Computed values

According to PBEsol, monoclinic O8Pd2PtZn2 in C2/m (remark: doubtful) has a harmonic mean of the directional hole effective masses of 2.950 m₀.
At the PBEsol level, rhombohedral BiLi12O16Ta3 in R3m (remark: doubtful) shows a harmonic mean of the directional hole effective masses of 2.504 m₀.
According to PBEsol, rhombohedral FrI2K in R-3m has a harmonic mean of the directional hole effective masses of 1.040 m₀, a Hill-averaged shear modulus G_H of 4.96 GPa, a polycrystalline Young's modulus (Hill) of 12.91 GPa, an elastic stiffness constant C11 of 16.52 GPa and an elastic stiffness constant C12 of 6.02 GPa.
At the r²SCAN level, orthorhombic Be2MgS8Zn5 in Amm2 shows a harmonic mean of the directional hole effective masses of 0.472 m₀ and a mixing enthalpy with respect to I-42m BeZn3S4 and I-42m BeMg3S4 of 1.875 meV per atom.
At the PBEsol level, tetragonal LiO2Sb in P4/nmm shows a harmonic mean of the directional hole effective masses of 0.406 m₀.
According to r²SCAN, orthorhombic Au4Br5Cs4I7 in Cmm2 has a harmonic mean of the directional hole effective masses of 0.118 m₀ and a mixing enthalpy with respect to I4/mmm CsAuBr3 and I4/mmm CsAuI3 of 1.958 meV per atom.
According to r²SCAN, tetragonal Al2S2Se in I41md has a harmonic mean of the directional hole effective masses of 1.915 m₀, a Hill-averaged shear modulus G_H of 22.82 GPa, a polycrystalline Young's modulus (Hill) of 55.62 GPa, an elastic stiffness constant C11 of 80.32 GPa, an elastic stiffness constant C12 of 11.16 GPa and an elastic stiffness constant C13 of 15.06 GPa.
At the r²SCAN level, a 2D sheet of trigonal Pt2Se6Sn in P-31m (2-layer) shows a harmonic mean of the directional hole effective masses of 0.997 m₀.
According to N12, Fr3Cu3Sb2 in R-3m has a harmonic mean of the directional hole effective masses of 0.674 m₀, a Hill-averaged shear modulus G_H of 5.97 GPa, a polycrystalline Young's modulus (Hill) of 15.87 GPa, an elastic stiffness constant C11 of 24.92 GPa, an elastic stiffness constant C12 of 7.80 GPa and an elastic stiffness constant C13 of 10.79 GPa.
At the r²SCAN+D3(BJ)-ATM level, monoclinic KO3Ru in P21/c (remark: doubtful) shows a harmonic mean of the directional hole effective masses of 5.167 m₀.
At the LDA level, orthorhombic BrTeY in Pmmn (remark: doubtful) shows a harmonic mean of the directional hole effective masses of 0.449 m₀.
At the LDA level, As2S2Se in P21/c (remark: doubtful) shows a harmonic mean of the directional hole effective masses of 0.807 m₀.